Calculated properties

FeTi3Nb2O12 (No. 53)
functional: r2SCAN+U
compression modulus: 185 GPa

InMoO4 (No. 65)
functional: r2SCAN+U
compression modulus: 209 GPa

Ba2SrPbTe4 (No. 51)
functional: r2SCAN+rVV10
compression modulus: 36 GPa

Nd2Cu2O5 (No. 55)
functional: r2SCAN+U
compression modulus: 132 GPa

YZr2TaO8 (No. 13)
functional: DFT (r2SCAN)
compression modulus: 175 GPa

CaPt3O6 (Cmmm)
functional: DFT (r2SCAN)
compression modulus: 207 GPa

SiTe2 (silicon ditelluride) (No. 14)
functional: DFT (r2SCAN)
compression modulus: 16 GPa

Ba3TeO6 (barium orthotellurate) (No. 88)
functional: r2SCAN+rVV10
compression modulus: 98 GPa

Mg3Al4C4Se (No. 166)
functional: DFT (r2SCAN)
compression modulus: 126 GPa

Be2Zn7As6 (P21)
functional: DFT (r2SCAN)
compression modulus: 74 GPa

MnTi2O4 (Fd-3m)
functional: DFT (r2SCAN)
compression modulus: 176 GPa

Cs3YSb2 (No. 72)
functional: DFT (r2SCAN)
compression modulus: 12 GPa

BaMgSi (P4/nmm)
functional: r2SCAN+rVV10
compression modulus: 38 GPa

CsFeO4 (Pnma)
functional: r2SCAN+U
compression modulus: 17 GPa

Cs2GeCl2F2 (No. 42)
functional: r2SCAN+rVV10
compression modulus: 18 GPa

Sc4Pd (I4/mmm)
functional: r2SCAN+rVV10
compression modulus: 72 GPa